Simulation summary

Task: estimate the r2SCAN+rVV10 on rev-vdW-DF2 geometries result for an ordered monolayer of the phosphonic acid C18H39O3P (R-PO(OH)2 → RPO3H* + H*, R = octadecyl, H* on a surface anion) on bare tetragonal SrTiO3(001), SrO-ended (3.3 molecules per nm², 1 per cell) (remark: not checked against measurements; protons moved, so the layer isn't quite the equation's product; includes a rearrangement of the surface).
Answer: per-molecule reaction energy ΔE_r (from the uncoated surface and gaseous reactant, ΔE_r < 0 favorable) -4.80 eV

Task: estimate the BEEF-vdW on rev-vdW-DF2 geometries result for an ordered monolayer of the thiol C11H25NS (R-SH → RS* + ½ H2, R = 11-aminoundecyl) on adsorbate-free W(110) surface (4.72 molecules per nm², 1 per cell) (remark: not checked against measurements).
Answer: per-molecule reaction energy ΔE_r (from the uncoated surface and gaseous reactant, ΔE_r < 0 favorable) -2.80 eV and surface work function prior to functionalisation 5.07 eV

Task: estimate the optB88-vdW on rev-vdW-DF2 geometries result for an ordered monolayer of the phosphonic acid C6H7O3P (R-PO(OH)2 → RPO3H* + ½ H2, R = phenyl) on adsorbate-free Cu(110) surface (3.72 molecules per nm², 1 per cell) (remark: not checked against measurements; a thicker slab binds a little more weakly).
Answer: per-molecule reaction energy ΔE_r (from the uncoated surface and gaseous reactant, ΔE_r < 0 favorable) -2.53 eV

Task: estimate the r2SCAN+rVV10 on rev-vdW-DF2 geometries result for an ordered monolayer of the alkyne C8H6 (R-C≡CH → RCC* + ½ H2, R = phenyl) on clean TiN(100) (3.74 molecules per nm², 1 per cell) (remark: not checked against measurements).
Answer: per-molecule reaction energy ΔE_r (from the uncoated surface and gaseous reactant, ΔE_r < 0 favorable) -0.86 eV and surface work function prior to functionalisation 2.80 eV

Q: What does rev-vdW-DF2 give for an ordered monolayer of the phosphonic acid C6H7O3P (R-PO(OH)2 → RPO3* + H2, R = phenyl) on adsorbate-free Rh(111) surface (3.22 molecules per nm², 1 per cell) (remark: not checked against measurements)?
A: The per-molecule reaction energy ΔE_r (from the uncoated surface and gaseous reactant, ΔE_r < 0 favorable) is -1.11 eV, the monolayer formation energy per unit area from the uncoated surface and the gas (negative if favourable) is -3.6 eV/nm² and the surface work function prior to functionalisation is 5.46 eV.

Task: estimate the r2SCAN+rVV10 on rev-vdW-DF2 geometries result for an ordered monolayer of the phosphonic acid C11H26NO3P (R-PO(OH)2 → RPO3H* + ½ H2, R = 11-aminoundecyl) on adsorbate-free Al(111) surface (4.15 molecules per nm², 2 per cell) (remark: not checked against measurements; a thicker slab binds a little more weakly).
Answer: per-molecule reaction energy ΔE_r (from the uncoated surface and gaseous reactant, ΔE_r < 0 favorable) -3.45 eV

Task: estimate the r2SCAN+rVV10 on rev-vdW-DF2 geometries result for an ordered monolayer of the carboxylic acid C12H24O3 (R-COOH → RCOO* + H*, R = 11-hydroxyundecyl, H* on a surface anion) on clean AlN(10-10) (3.24 molecules per nm², 1 per cell) (remark: not checked against measurements).
Answer: per-molecule reaction energy ΔE_r (from the uncoated surface and gaseous reactant, ΔE_r < 0 favorable) -5.72 eV

Q: What does r2SCAN+rVV10 on rev-vdW-DF2 geometries give for an ordered monolayer of the alkyne C10H18 (C-H* + R-C≡CH → C-CH=CHR*, R = octyl) on diamond(111) fully terminated by H, one H per top-layer C atom (4.56 molecules per nm², 1 per cell) (remark: not checked against measurements)?
A: The per-molecule reaction energy ΔE_r (from the uncoated surface and gaseous reactant, ΔE_r < 0 favorable) is -1.92 eV.